Simulation summary

We ran DFT (PBEsol) on a substitutional Bi impurity at the Sb site in Al<sub>2</sub>In<sub>2</sub>As<sub>3</sub>Sb in P3m1, trigonal (1 of 4 replaced) and found that its substitution energy is 0.53 eV. When a substitutional Cl impurity at the F site in Cs<sub>3</sub>SO<sub>4</sub>F in P-43m, cubic (1 of 4 replaced) is calculated with SevenNet-l3i5 (machine-learned potential), the substitution energy is 2.01 eV. We ran DFT (PBEsol) on a substitutional Sn impurity at the Zn site (next to 8 Mg and 4 Zn) in Zn<sub>3</sub>Mg<sub>5</sub> in C2/m, monoclinic (1 of 12 replaced) (remark: doubtful) and found that its substitution energy is 0.09 eV. We ran r2SCAN+rVV10 on a substitutional Pb impurity at the Ca site in Cu<sub>3</sub>CaSe<sub>3</sub> in R-3, rhombohedral (1 of 4 replaced) (remark: doubtful: it includes the strain energy of another functional's geometry) and found that its substitution energy is 3.47 eV. When a substitutional Hf impurity at the Ta site in ditantalum silicide in I4/mcm, tetragonal (1 of 16 replaced) is calculated with r2SCAN+D3(BJ), the substitution energy is -0.18 eV. We ran OFR2 on Li substituting for Ge (site 2 of 2) in Ge2ZrTiO6 in R3m (1 in 6) (remark: doubtful) and found that its substitution energy is -0.28 eV. We ran DFT (PBEsol) on a substitutional As impurity at the Au site in A15 AuTa<sub>3</sub> (1 of 8 replaced) and found that its substitution energy is -0.65 eV. We ran DFT (PBEsol) on Sb substituting for V in SrVO3 in P21/m (1 in 6) and found that its substitution energy is 3.45 eV. When a substitutional Pb impurity at the Na site in VNaO<sub>2</sub>F<sub>2</sub> in P2<sub>1</sub>, monoclinic (1 of 4 replaced) is calculated with HSE06 hybrid DFT (remark: doubtful: it includes the strain energy of another functional's geometry), the substitution energy is 1.92 eV. We ran DFT-LDA on Zn substituting for Ga (site 1 of 2) in Ga2AlAs3 in C2221 (1 in 8) (remark: doubtful: it includes the strain energy of another functional's geometry) and found that its substitution energy is 0.79 eV. We ran DFT-LDA on a substitutional Zr impurity at the Bi site (site 2 of 2) in bismuth orthotantalate in P-1, triclinic (1 of 4 replaced) (remark: doubtful: it includes the strain energy of another functional's geometry) and found that its substitution energy is -4.21 eV. We ran BEEF-vdW on Bi substituting for Ge in YAlGeO5 in Pbam (1 in 4) (remark: doubtful: it includes the strain energy of another functional's geometry) and found that its substitution energy is 3.87 eV. We ran HSE06 hybrid DFT on As substituting for Te in CaGeTe2 in R-3m (1 in 14) (remark: doubtful: it includes the strain energy of another functional's geometry) and found that its substitution energy is 1.47 eV. We ran SevenNet-l3i5+D3(BJ) (machine-learned potential) on a substitutional Ti impurity at the Ta site in tantalum monoarsenide in I4<sub>1</sub>md, tetragonal (1 of 18 replaced) and found that its substitution energy is -0.82 eV. When Ta substituting for Zr in YZr3N4 in Pm-3m (1 in 12) is calculated with r2SCAN meta-GGA, the substitution energy is 2.11 eV. When a substitutional N impurity at the O site (site 1 of 4) in α-copper diarsenate (1 of 28 replaced) is calculated with DFT (PBEsol) (remark: not the ground state; doubtful), the substitution energy is 3.53 eV.